Calculated properties

Compound & Symmetry & System & Theory & Remark & ΔE$_{sub}$ [eV] \\
\hline
IrPtSi$_{2}$ & P2$_{1}$/m & In substitutional on Ir, 1 of 8 replaced & SevenNet-0 (machine-learned potential) & - & 1.9 \\
C$_{2}$SiW & P3m1 & P substitutional on C (next to 4 Si), -0.5% biaxial strain in the (0001) plane (indexed on the ordered cell), 1 in 16 & PET-OMat-S (machine-learned potential) & - & 1.1 \\
MoSi2-type AlCr$_{2}$ & - & Si substitutional on Al, 1 of 9 replaced & DFT-LDA & doubtful: it includes the strain energy of another functional's geometry & -0.5 \\
PtCuAl4 & R-3m & Cd substituting for Al (4-fold site), 1 in 16 & r²SCAN+D3(BJ) & - & 1.3 \\
CaSb$_{2}$Zn$_{2}$ & P$\bar{3}$m1 & Al substitutional on Zn, 1 of 12 replaced & SevenNet-l3i5 (machine-learned potential) & - & 0.0 \\
Al6PAs4Sb & P3m1 & Si substituting for As (site 3 of 4), 1 in 16 & DFT-LDA & doubtful: it includes the strain energy of another functional's geometry & 1.9 \\
MgSe$_{2}$Zn & P3m1 & Al substitutional on Zn, 1 of 9 replaced & r2SCAN meta-GGA & - & 1.2 \\
Al$_{2}$GaInN$_{4}$ & Pm & Mg substitutional on Al (site 2 of 2), 1 of 8 replaced & PBEsol+D3 & doubtful: it includes the strain energy of another functional's geometry & 2.5 \\
Al$_{2}$As$_{5}$Ga$_{3}$ & Cm & Si substitutional on Ga (site 1 of 3), 1 of 9 replaced & SevenNet-l3i5 (machine-learned potential) & - & 0.8 \\
MoSSeTe$_{2}$W & P3m1 & Cl substitutional on Se, 1 of 4 replaced & rev-vdW-DF2 & - & 0.7 \\
LaOPZn & P4/nmm & Bi substitutional on Zn, -2.4% biaxial strain in the (001) plane (indexed on the ordered cell), 1 in 8 & SevenNet-l3i5 (machine-learned potential) & - & 3.4 \\
AlB$_{2}$GaN$_{4}$ & P3m1 & C substitutional on N (next to 1 B), 1 of 16 replaced & DFT-LDA & - & 4.1 \\
Pb$_{6}$SeTe$_{5}$ & P$\bar{1}$ & As substitutional on Te (site 2 of 3), 1 of 10 replaced & DFT (PBEsol) & doubtful: it includes the strain energy of another functional's geometry & 1.1 \\
AsGa$_{7}$Sb$_{6}$ & Cm & Sn substitutional on Sb (site 3 of 6), 1 of 18 replaced & r²SCAN+rVV10 & doubtful: it includes the strain energy of another functional's geometry & 0.8 \\
Al$_{3}$Ga$_{5}$N$_{8}$ & P3m1 & Hg substitutional on Ga (site 2 of 5), 1 of 15 replaced & DFT-LDA & doubtful: it includes the strain energy of another functional's geometry & 5.1 \\
GeSb2Te4 & - & In substituting for Ge in a sheet, 1 in 4 & PET-OMat-S (machine-learned potential) & - & -0.5 \\
As$_{2}$In$_{5}$P$_{3}$ & Cm & Sn substitutional on In (site 3 of 3), 1 of 15 replaced & PET-OMat-S (machine-learned potential) & - & 0.5 \\
β-sodium disulfide & P6$_{3}$/mmc & Sb substitutional on S, doped at 1 in 16, biaxially strained by +1% in the (0001) plane & DFT (PBEsol) & - & 1.9 \\
Hf$_{2}$N$_{3}$Zr$_{2}$ & R3m & C substitutional on N (next to 6 Hf), 1 of 12 replaced & DFT (PBEsol) & - & 1.8 \\
Li$_{2}$Pd$_{4}$SnZn & R$\bar{3}$m & In substitutional on Zn, 1 of 4 replaced & DFT-LDA & doubtful: it includes the strain energy of another functional's geometry & -0.2 \\
copper (Cu) & - & Pb substitutional, 1 of 27 replaced & DFT (PBEsol) & doubtful & 1.4 \\
GaO$_{6}$Sc$_{3}$ & R$\bar{3}$ & Cd substitutional on Sc (site 1 of 2), 1 of 12 replaced & PET-OMat-S (machine-learned potential) & - & 7.3 \\
S$_{3}$SbTl$_{3}$ & R3m & P substitutional on S, 1 of 12 replaced & SevenNet-l3i5 (machine-learned potential) & - & 1.3 \\
indium sulfide (In$_{2}$S$_{3}$) & P6$_{1}$ & Ga substitutional on In (5-fold site), 1 of 12 replaced & PET-OMat-S (machine-learned potential) & - & 0.0 \\
GaInP$_{2}$ & R3m & Pb substitutional on In (site 1 of 2), 1 of 8 replaced & MACE-MPA-0 (machine-learned potential) & - & 1.4 \\
GeSi & Imm2 & P substitutional on Ge, doped at 1 in 16, biaxially strained by +1.2% in the (110) plane & PET-OMat-S (machine-learned potential) & - & 0.1 \\
GaAlAsSb & P3m1 & Sn substituting for Ga, 1 in 9 & DFT (PBE) & doubtful & 0.7 \\
trigonal Se & P3121 & Sb substituting for Se, 1 in 27 & vdW-DF-C09 & doubtful: it includes the strain energy of another functional's geometry & -0.1 \\
Hf2Sn2S7Te & Cm & Zr substituting for Hf, 1 in 4 & DFT (PBEsol) & - & 0.1 \\
sodium molybdate (Na$_{2}$MoO$_{4}$) & I4$_{1}$/amd & Mn substitutional on Na, 1 of 8 replaced & DFT (PBEsol) & - & 3.1 \\
Mo2Se3Te & P3m1 & Sb substituting for Se (site 3 of 3), under -1.5% of biaxial strain in the (0001) plane, 1 in 12 & PBE+D3(BJ) & - & 1.8 \\
Bi$_{2}$O$_{6}$PbSn & R3 & Zr substitutional on Bi (site 2 of 2), 1 of 8 replaced & WC & doubtful: it includes the strain energy of another functional's geometry & -5.2 \\